First-principles data

1. PbYIO6 (space group P-31c): DFT-r2SCAN shear modulus μ 37.6 GPa, E 98.4 GPa, Poisson's coefficient ν 0.31, mass per unit volume 6.20 g/cm3, hydrostatic bulk modulus 73.1 GPa, A^U 1.1
2. Ca4PdAu (space group P4/mmm): DFT-r2SCAN shear modulus μ 12.8 GPa, E 34.5 GPa, Poisson's coefficient ν 0.34, mass per unit volume 4.29 g/cm3, hydrostatic bulk modulus 37.0 GPa, A^U 3.8